Formula & Space group & Case & Theory & Remark & Result \\
\hline
tetragonal Mg$_5$Zn & P4/mmm & - & PET-OMat-S (machine-learned potential) & - & energy of formation -0.02 eV/atom \\
orthorhombic CaPtAs & Pmc2$_1$ & Ba substitutional on Ca (Ba$_{\mathrm{Ca}}$) (next to 4 As and 6 Pt), 1 in 8 & DFT (PBEsol) & - & substitution energy 0.54 eV \\
CdIn2O4 & I41/amd & Nb substituting for In, 1 in 8 & AM05 & doubtful: the moment doesn't fit the electron count, so bands are partly filled on this k-mesh & net spin moment of the cell 0.776 μB; largest spin moment on one atom 0.536 μB \\
orthorhombic Ta$_3$NbNi$_8$Cu$_4$ & Fmm2 & - & PET-OMat-S (machine-learned potential) & - & transverse speed of sound in a polycrystal 2.527 km/s; elastic Debye temperature 362.8 K \\
IrCuAl2 & Fm-3m & neutral Al vacancy, 32-atom cell & DFT (r2SCAN) & - & density of states within about 0.4 eV of the Fermi level 0.344 states/eV per atom \\
monoclinic YMoN$_3$ & P2$_1$/m & - & DFT (PBEsol) & - & elastic Debye temperature 408.6 K \\
chalcopyrite AgAlS2 & I-42d & Mo substituting for Al, 1 in 10 & DFT (LDA) & - & net spin moment of the cell 1 μB; largest spin moment on one atom 0.786 μB \\
rhombohedral LaRhCuZn & R3m & neutral Rh-on-La antisite defect (Rh$_{\mathrm{La}}$), 32-atom cell, from the pure elements & hybrid DFT (HSE06) & doubtful: it includes the strain energy of another functional's geometry & defect formation energy 3.11 eV \\